A Be–Be defect pair (BeGa–BeGa) in CuAu-I ordered InGaAs$_{2}$ (P-4m2) (an ordered alloy) was studied in r²SCAN (remark: Be_Ga–Be_Ga(-2) can rearrange into a lower defect), where its lowest energy found relative to the nearest-neighbour configuration for defects 5.87 Å apart in charge state -2 equals -0.10 eV and its lowest energy found relative to the nearest-neighbour configuration for defects 5.92 Å apart in charge state -2 equals -0.11 eV.
The (1 1 0) surface plane of hafnium indium boride (Hf$_{3}$InB) (Pm-3m) (top layer half a plane of Hf, then HfInB) was studied in r²SCAN, where its tensile surface stress τ averaged over in-plane directions equals 1.6 N/m.